DFT results

Ca3ZrPd4 [No. 123] / r2SCAN / EFG tensor eigenvalue Vzz for Zr 5.26 ×10²¹ V/m² / asymmetry parameter of the electric field gradient at Zr 0.00 / magnitude of e²qQ/h at the Zr site 22.4 MHz / highest-frequency Zr NQR line 6.71 MHz
CaBiIn2O6 [No. 146] / r2SCAN / EFG tensor eigenvalue Vzz for Ca 2.20 ×10²¹ V/m² / asymmetry parameter of the electric field gradient at Ca 0.00 / magnitude of e²qQ/h at the Ca site 2.17 MHz / highest-frequency Ca NQR line 0.464 MHz / EFG tensor eigenvalue Vzz for Bi -3.29 ×10²¹ V/m² / asymmetry parameter of the electric field gradient at Bi 0.00
Fr2KSbI6 [Fm-3m] / r²SCAN+rVV10 / EFG tensor eigenvalue Vzz for Fr 0.00 ×10²¹ V/m² / EFG tensor eigenvalue Vzz for K 0.00 ×10²¹ V/m² / EFG tensor eigenvalue Vzz for Sb 0.00 ×10²¹ V/m² / EFG tensor eigenvalue Vzz for I 36.1 ×10²¹ V/m² / asymmetry parameter of the electric field gradient at I 0.00 / magnitude of e²qQ/h at the I site 601 MHz
Nb2V5W4 [P-1] / r2SCAN / EFG tensor eigenvalue Vzz for Nb -4.31 ×10²¹ V/m² / asymmetry parameter of the electric field gradient at Nb 0.84 / magnitude of e²qQ/h at the Nb site 33.3 MHz / highest-frequency Nb NQR line 5.22 MHz